Cd5STe4 (space group R3m), (11-20) surface plane, 4.6 Å thick layer by SCAN → ionization potential 5.72 eV
Sb4S3SeTe2 (space group Pm), two-dimensional (2D) nanosheet, 2 monolayers by PBE+D3(BJ) (remark: doubtful) → ionization potential 4.88 eV